Computed values

Q: What does GGA-PBEsol give for a neutral missing fluorine atom (v_F) in matlockite-type CaClF (under +1.2% of biaxial strain in the (001) plane, 24-atom cell)?
A: The mean radial displacement of the defect's first coordination shell (positive outward) is 0.027 Å and the maximum host-atom displacement Δr_max is 0.028 Å.

Task: estimate the GGA-PBEsol result for a neutral Zn-on-Co antisite (next to 6 Co, 5 Si and 2 Zn) in Co4ZnSi3 (R3) (32-atom cell).
Answer: mean radial displacement of the defect's first coordination shell (positive outward) 0.035 Å and maximum host-atom displacement Δr_max 0.148 Å

Q: What does r2SCAN meta-GGA give for a neutral missing zinc atom (v_Zn) in tetragonal Ni9Ti2Zn (P4/mmm, No. 123) (48-atom cell)?
A: The mean radial displacement of the defect's first coordination shell (positive outward) is -0.052 Å and the maximum host-atom displacement Δr_max is 0.064 Å.

Q: What does r2SCAN meta-GGA give for a neutral tin-on-rhodium antisite (Sn_Rh) in tetragonal BaIrRhSn2 (P4/nmm, No. 129) (30-atom cell)?
A: The mean radial displacement of the defect's first coordination shell (positive outward) is 0.166 Å and the maximum host-atom displacement Δr_max is 0.170 Å.

Task: estimate the GGA-PBEsol result for a neutral missing niobium atom (v_Nb) in lacunar spinel GaNb4S8 (26-atom cell).
Answer: mean radial displacement of the defect's first coordination shell (positive outward) 0.003 Å and maximum host-atom displacement Δr_max 0.160 Å

Task: estimate the r2SCAN meta-GGA result for a neutral missing sulfur atom (v_S) in trigonal H2SSeY2 (P-3m1, No. 164) (24-atom cell).
Answer: mean radial displacement of the defect's first coordination shell (positive outward) -0.045 Å and maximum host-atom displacement Δr_max 0.105 Å

Q: What does r2SCAN meta-GGA give for a neutral missing silicon atom (v_Si) (7-fold site) in hexagonal Si3Ti2 (P63/mmc, No. 194) (40-atom cell)?
A: The mean radial displacement of the defect's first coordination shell (positive outward) is -0.032 Å and the maximum host-atom displacement Δr_max is 0.198 Å.

Q: What does r2SCAN meta-GGA give for a neutral missing lanthanum atom (v_La) in cubic In2La6NO (Fm-3m, No. 225) (40-atom cell)?
A: The mean radial displacement of the defect's first coordination shell (positive outward) is 0.103 Å and the maximum host-atom displacement Δr_max is 0.164 Å.

Task: estimate the r2SCAN meta-GGA result for a neutral missing potassium atom (v_K) in monoclinic Au2KRb3Sb2 (Pm, No. 6) (32-atom cell).
Answer: mean radial displacement of the defect's first coordination shell (positive outward) -0.027 Å and maximum host-atom displacement Δr_max 0.780 Å

Q: What does r2SCAN meta-GGA give for a neutral Sb vacancy (4-fold site) in BaAgCuSb2 (P4/nmm) (30-atom cell)?
A: The mean radial displacement of the defect's first coordination shell (positive outward) is 0.187 Å and the maximum host-atom displacement Δr_max is 0.205 Å.

Q: What does r2SCAN meta-GGA give for a neutral missing titanium atom (v_Ti) in tetragonal CrN4Ti2Zr (I4/mmm, No. 139) (32-atom cell)?
A: The mean radial displacement of the defect's first coordination shell (positive outward) is 0.126 Å and the maximum host-atom displacement Δr_max is 0.194 Å.

Q: What does r2SCAN meta-GGA give for a neutral arsenic-on-antimony antisite (As_Sb) (next to 1 Al and 3 Ga) in rhombohedral AlAsGaSb (R3m, No. 160) (32-atom cell)?
A: The mean radial displacement of the defect's first coordination shell (positive outward) is -0.119 Å and the maximum host-atom displacement Δr_max is 0.135 Å.

Q: What does r2SCAN meta-GGA give for a neutral missing thallium atom (v_Tl) in tetragonal CuF3Tl (I4/mcm, No. 140) (30-atom cell)?
A: The mean radial displacement of the defect's first coordination shell (positive outward) is 0.021 Å and the maximum host-atom displacement Δr_max is 0.154 Å.

Q: What does GGA-PBEsol give for a neutral missing silicon atom (v_Si) (next to 1 Ge and 3 Sn) in monoclinic ordered Sn0.2Ge0.2Si0.6 (C2/m, No. 12) (30-atom cell)?
A: The mean radial displacement of the defect's first coordination shell (positive outward) is -0.406 Å and the maximum host-atom displacement Δr_max is 0.429 Å.

Q: What does r2SCAN meta-GGA give for a neutral missing copper atom (v_Cu) (site 2 of 3) in tetragonal Cu5Pd4Rh (P4/mmm, No. 123) (40-atom cell)?
A: The mean radial displacement of the defect's first coordination shell (positive outward) is -0.138 Å and the maximum host-atom displacement Δr_max is 0.244 Å.

Q: What does r2SCAN meta-GGA give for a neutral platinum-on-aluminum antisite (Pt_Al) in tetragonal Al4Pt4Sr3 (I-42m, No. 121) (33-atom cell)?
A: The mean radial displacement of the defect's first coordination shell (positive outward) is 0.023 Å and the maximum host-atom displacement Δr_max is 0.264 Å.